Calculated properties

Q: What does r2SCAN give for substitutional tellurium on the arsenic site (site 4 of 4) in In6GaP3As4 (R3m, rhombohedral) (1/16 substitution)?
A: The lattice constant a is 4.236 Å, the lattice constant c is 72.67 Å, the mean distance from the doped site to its 4 nearest neighbours is 2.861 Å and the change in volume per atom is 1.506 %.

Task: estimate the r2SCAN result for Ru substituting for Si in β-Sr2SiO4 (P21/c) (1 in 4).
Answer: lattice constant a 5.718 Å, lattice constant b 7.090 Å, lattice constant c 11.20 Å, mean distance from the doped site to its 4 nearest neighbours 1.887 Å and change in volume per atom 2.298 %